DFT results

Within DD-r2SCAN, Sb on Ga's site in InGaZnO4 [P2/m] (with its cations ordered, net spin 1 μB at charge +1 and 0 μB at charge 0) (remark: one charge is never the lowest (negative U); such values missed their lab check) is found to have an E$_{abs}$ for electron photoemission to the conduction band from q = 0 (vertical) of 2.16 eV and an E$_{em}$ for hole capture at q = 0 (vertical, if radiative) of 1.93 eV. the reactant complex of the gas-phase protolysis NbCl5 + CH3CH(CH3)OH → Nb(CH3CH(CH3)O)Cl4 + HCl (singlet) was studied in r2SCAN-D4//ωB97X-D3(BJ) (remark: not checked against measurements), where its 298 K enthalpy referenced to the isolated reactants equals -83.8 kJ mol⁻¹.